First-principles data

RuFe3Si4 in R3, -0.5% biaxial strain in the (0001) plane by GGA-PBE => energy relative to the unstrained structure 0.852 meV per atom, mean in-plane normal stress in the tension-positive convention -2.234 GPa
orthorhombic Hf₂ZrNbO₈ in No. 25, -1.2% biaxial strain in the (010) plane by GGA-PBE => energy relative to the unstrained structure 2.840 meV per atom, mean in-plane normal stress in the tension-positive convention -3.490 GPa
cubic titanium orthosilicate in No. 216, -1.5% biaxial strain in the (001) plane by LAK => energy relative to the unstrained structure 2.903 meV per atom, mean in-plane normal stress in the tension-positive convention -1.356 GPa
Zr4CoAu in I422, +1.2% shear strain between [100] and [001] by PET-MAD-S 1.6 (machine-learned potential) => energy relative to the unstrained structure 0.319 meV per atom, stress in shear 0.441 GPa
Ti2TaNi2Al11 in P4mm, +1% biaxial strain in the (100) plane by EAM (force field) => energy relative to the unstrained structure 0.522 meV per atom, mean in-plane normal stress in the tension-positive convention 0.479 GPa
trigonal Bi₃Te₂Se in No. 156, -2.4% biaxial strain in the (0001) plane, other dimensions held by GFN1-xTB (tight binding) => energy relative to the unstrained structure 16.42 meV per atom, mean in-plane normal stress in the tension-positive convention -3.923 GPa
trigonal SnGe₇Si₄ in No. 156, +3% biaxial strain in the (0001) plane, other dimensions held by PET-MAD-S 1.6 (machine-learned potential) => energy relative to the unstrained structure 20.28 meV per atom, mean in-plane normal stress in the tension-positive convention 4.452 GPa
paraelectric lithium niobate, -0.5% biaxial strain in the (0001) plane by GGA-PBE => energy relative to the unstrained structure 0.577 meV per atom, mean in-plane normal stress in the tension-positive convention -1.383 GPa
Pd2GeSi in P21/m, +3% shear strain between [001] and [100] by MACE-MPA-0 (machine-learned potential) => energy relative to the unstrained structure 3.400 meV per atom, stress in shear 2.333 GPa
zinc-blende InSb in F-43m, +2% uniaxial strain along [001], other dimensions held by optB88-vdW => energy relative to the unstrained structure 2.454 meV per atom, longitudinal stress in uniaxial tension (+) or compression (−) 1.050 GPa
tetragonal Al₃PAs₂ in No. 119, +3.6% uniaxial strain along [001] by SCAN => energy relative to the unstrained structure 7.828 meV per atom, longitudinal stress in uniaxial tension (+) or compression (−) 3.287 GPa
cubic Mn₃Ga in No. 225, +1% biaxial strain in the (001) plane, other dimensions held by SevenNet-l3i5 (machine-learned potential) (remark: not the ground state) => energy relative to the unstrained structure 0.810 meV per atom, mean in-plane normal stress in the tension-positive convention 1.040 GPa